One N2 molecule in a-SiCN:H with 39 at.% H (modeled as Si$_{36}$N$_{22}$C$_{28}$H$_{54}$) (at one cell's bottleneck, centred 1.78 Å from the nearest atom of the undisturbed glass, closest contact N to H 2.41 Å) was studied in r2SCAN on r2SCAN+rVV10 geometries (remark: not checked against measurements; the glass is a bond-switching model; the top is approximate, as no saddle converged), where its barrier to permeation (highest point of the easiest path through the glass, relative to the free gas) equals 0.34 eV and its barrier to diffusion (highest point of the easiest path through the glass, relative to the lowest site) equals 0.40 eV.

Within PBE0-D3(BJ) on r2SCAN+rVV10 geometries, one H2O molecule in carbon-doped oxide (SiCOH) with two CH3 for every three Si (amorphous Si$_{27}$C$_{18}$O$_{45}$H$_{54}$ model) (at one cell's bottleneck, in a ring of 7 Si and 7 O atoms, centred 2.22 Å from the nearest atom of the undisturbed glass, closest contact H to H 1.95 Å) (remark: not checked against measurements; the glass is a bond-switching model; a lower path may be missing) is found to have a barrier to permeation (highest point of the easiest path through the glass, relative to the free gas) of 0.17 eV and a barrier to diffusion (highest point of the easiest path through the glass, relative to the lowest site) of 0.59 eV.